First-principles data

According to r2SCAN, As4 Li4 Sr3 (Immm) has a V/N of 21.6 Å³ per atom.
At the r2SCAN level, rhombohedral potassium iodate shows a conduction-band effective mass of 0.51 m0.